r²SCAN+rVV10 run on OH-terminated α-cristobalite SiO2(101), 4.9 single SiOH/nm², reaction O-SiH(NMe2)2* → O-SiH(NMeCH2)* + HNMe2 (hydrogen transfer between ligands; following O-H* + SiH(NMe2)3 → O-SiH(NMe2)2* + HNMe2; the grafted Si is bonded to one O of the surface), cell cross-section 1.63 nm² parallel to the surface (remark: not checked against measurements; a lower path may exist; other bonds change too) finished: reverse barrier height with respect to the products in their adsorbed state = 1.17 eV
HSE06-D3(BJ)//r²SCAN+rVV10 with a ωB97M-V cluster correction run on Si(111) whose top-layer Si atoms each carry one H, etch step (*Si)GeCl3 + H(g) → *Si• + GeHCl3(g) (H• breaking the last Ge-Si back bond, from the Ge side), simulation cell with a 1.15 nm² cross-section parallel to the surface (remark: r2SCAN+rVV10 missed its lab check on barriers; its electronic state is in doubt; semilocal DFT tends to lower or remove radicals' barriers; the saddle covers only a later part of the step; the saddle covers only part of the step) finished: energy barrier of the back reaction from the adsorbed products = 0.88 eV